[r2SCAN+rVV10] Cu8Ge (copper germanide) (Cmcm, orthorhombic): mean atomic volume = 12 Å3/atom
[r2SCAN meta-GGA] Y32AlN32 (yttrium aluminum nitride) (P-43m, cubic), no spin: mean atomic volume = 15 Å3/atom